DFT results

SnTe (P6_3mc, hexagonal) / HSE06 with spin-orbit coupling / calculated band gap 0.44 eV [lab value: SnTe (NaCl type, Fm-3m): band gap = 0.18 eV (300 K)]
Al3N13O3Si9 (Pm, monoclinic) / r2SCAN meta-GGA / calculated band gap 3.64 eV
Be3MgTe4 (I-42m, tetragonal) / DD-r2SCANH with spin-orbit coupling / calculated band gap 2.88 eV
Ba3InP3 (Pnma, orthorhombic) / HSE06 hybrid DFT / calculated band gap 1.23 eV
CuScTe2 (P3m1, trigonal) / HSE06 hybrid DFT / calculated band gap 0.88 eV
LaZnGa2AlP4O (P3m1) / HSE06 hybrid DFT / calculated band gap 1.79 eV
WMoTe4 (P-6m2) / HSE06+D3 / calculated band gap 1.18 eV
As4Mo3S6Se2Si4 (Cm, monoclinic) / r2SCAN meta-GGA / calculated band gap 1.27 eV
LaNbO6SrV (P2_1, monoclinic) / r2SCAN meta-GGA / calculated band gap 0.00 eV
alpha-Si2W / r2SCAN meta-GGA / calculated band gap 0.00 eV [lab value: Si2W (hexagonal, P6222): band gap = 0.4 eV (film, resistivity vs temperature)]
monazite-type CaSO4 (P21/c) / r2SCAN+rVV10 / calculated band gap 7.07 eV
BaK2Mo2O8 (R3m, rhombohedral) / HSE06 hybrid DFT / calculated band gap 5.79 eV
CaBeGe (P63/mmc) / r2SCAN meta-GGA / calculated band gap 0.00 eV
HfO2 (P42/nmc) / an optimally tuned hybrid with spin-orbit coupling / calculated band gap 7.00 eV [lab value: HfO2 (monoclinic, P21/c): band gap = 6.0 eV (approximate)]
Au3Cu3P12Si6Sn4 (R3m, rhombohedral) / HSE06 hybrid DFT / calculated band gap 0.40 eV
B9OsRe3Ru2 (R3m, rhombohedral) / r2SCAN meta-GGA / calculated band gap 0.00 eV
Rb2SnTe3 (P-1, triclinic) / HSE06 hybrid DFT / calculated band gap 1.93 eV
Cs2W3Mo3Se3S3 (P-6) / G0W0 with spin-orbit coupling / calculated band gap 0.44 eV
LuPPt (F-43m, cubic) / HSE06 hybrid DFT (remark: without spin-orbit coupling) / calculated band gap 0.00 eV
MgAl3ON3 (Pmn21) / r2SCAN meta-GGA / calculated band gap 3.83 eV
Ru8Ga4Sn9 (C2/c) / HSE06 hybrid DFT / calculated band gap 0.22 eV
AlLiMg6O8 (Fm-3m, cubic) / DD-r2SCANH / calculated band gap 9.13 eV
Ag2BaS2 (Pnma, orthorhombic) / HSE06+D3 / calculated band gap 1.45 eV
TmAuTe2 (C2/m) / r2SCAN+rVV10 (remark: 4f levels left out) / calculated band gap 0.11 eV
Ca4Cu3H4NiO20V4 (P-1, triclinic) / r2SCAN meta-GGA / calculated band gap 1.02 eV
AlBe2LiS4 (I-4, tetragonal) / r2SCAN meta-GGA / calculated band gap 3.60 eV
MgPd5Te2 (I4/mmm) / DFT (PBEsol) / calculated band gap 0.00 eV
Tl4WO5 (I4) / DD-r2SCANH with spin-orbit coupling / calculated band gap 2.75 eV
O26SbTa3Zr8 (C2, monoclinic) / HSE06 hybrid DFT / calculated band gap 4.32 eV
BO4Ta (I4_1/amd, tetragonal) / DD-RSH-CAM with spin-orbit coupling / calculated band gap 6.30 eV
Mo2O6W (Pbcn, orthorhombic) / r2SCAN+U / calculated band gap 1.60 eV
Hg2PoSe (Pmmn, orthorhombic) / r2SCAN+rVV10 / calculated band gap 0.00 eV